CoSb16Si15Te48 [R3, no. 146] / r²SCAN+rVV10 / shear modulus 14 GPa / Young's modulus 35 GPa
Ba2LiNa6 [P-3m1, no. 164] / r²SCAN+rVV10 / shear modulus 4 GPa / Young's modulus 10 GPa
Co5HgY12 [Immm, no. 71] / r2SCAN meta-GGA / shear modulus 30 GPa / Young's modulus 76 GPa
CuZn8Ta15N32 [C2] / r2SCAN meta-GGA / shear modulus 89 GPa / Young's modulus 231 GPa
MoPdSi [Pnma] / r2SCAN meta-GGA / shear modulus 78 GPa / Young's modulus 210 GPa
GaGe6Te8 [R-3, no. 148] / r²SCAN+rVV10 / shear modulus 11 GPa / Young's modulus 29 GPa
Hf2Nb2Rh [I4/mmm] / DFT (PBEsol) / shear modulus 61 GPa / Young's modulus 162 GPa
Fe3Sn7 [Im-3m, no. 229], NM calculation / r2SCAN meta-GGA / shear modulus 16.4 GPa / Young's modulus 46.7 GPa
Fe11Ir5 [P4/mmm, no. 123] / r2SCAN meta-GGA / shear modulus 107 GPa / Young's modulus 276 GPa
Au2Ga2Sb [P-3m1, no. 164] / r2SCAN meta-GGA / shear modulus 22 GPa / Young's modulus 61 GPa
C3Hf4P [R-3m, no. 166] / r2SCAN meta-GGA / shear modulus 162 GPa / Young's modulus 388 GPa
LaMnOSb [P4/nmm, no. 129] / r²SCAN+rVV10 / shear modulus 39 GPa / Young's modulus 98 GPa
Cs2Hg6S7 [P42nm] / r²SCAN+rVV10 / shear modulus 14 GPa / Young's modulus 37 GPa
Au2BiTb5 [I4/mcm, no. 140] / r2SCAN meta-GGA / shear modulus 26 GPa / Young's modulus 68 GPa
Bi2La4O [I4/mmm, no. 139] / r2SCAN meta-GGA / shear modulus 29 GPa / Young's modulus 76 GPa
Y2Re3Si5 [P4/mnc] / r2SCAN meta-GGA / shear modulus 96 GPa / Young's modulus 243 GPa
BiPd2Sr2 [Immm, no. 71] / r2SCAN meta-GGA / shear modulus 21 GPa / Young's modulus 55 GPa
cubic yttrium(III) oxide / r2SCAN meta-GGA / shear modulus 66 GPa / Young's modulus 173 GPa [expt.: shear modulus 65.5 GPa (cubic, polycrystal, 298 K, resonance), Young's modulus 165 GPa (cubic, ceramic)]
CaNiSi [P21/c, no. 14] / r2SCAN meta-GGA / shear modulus 33 GPa / Young's modulus 84 GPa
dibarium germanate [I4/mmm, no. 139] / r²SCAN+U / shear modulus 52 GPa / Young's modulus 134 GPa
CuV2O6 [P-1] / r²SCAN+U / shear modulus 30 GPa / Young's modulus 73 GPa
La2Bi4O9 [C2] / r²SCAN+rVV10 / shear modulus 32 GPa / Young's modulus 85 GPa
Ruddlesden-Popper Fe2O7Sr3 / r2SCAN meta-GGA / shear modulus 81 GPa / Young's modulus 204 GPa
Cu13Ge2 [C2/m] / r2SCAN meta-GGA / shear modulus 46 GPa / Young's modulus 125 GPa
S7Y5 [C2/m, no. 12] / r2SCAN meta-GGA / shear modulus 41 GPa / Young's modulus 105 GPa
Ag5Au4Zn2 [P2/m, no. 10] / r2SCAN meta-GGA / shear modulus 28 GPa / Young's modulus 76 GPa
Ac2Ge2Tl [P4/mbm, no. 127] / r2SCAN meta-GGA / shear modulus 30 GPa / Young's modulus 77 GPa
SbScZr2 [I-4, no. 82] / r²SCAN+rVV10 / shear modulus 48 GPa / Young's modulus 124 GPa
Chevrel-phase Mo6PrS8 / r2SCAN meta-GGA / shear modulus 48 GPa / Young's modulus 123 GPa
Mn4OsV5 [P4/mmm, no. 123], NM calculation / r2SCAN meta-GGA / shear modulus 137 GPa / Young's modulus 352 GPa
B4MnMo3 [Pm, no. 6] / r2SCAN meta-GGA / shear modulus 186 GPa / Young's modulus 455 GPa
CaPtSi3 [I4mm, no. 107] / r2SCAN meta-GGA / shear modulus 50 GPa / Young's modulus 130 GPa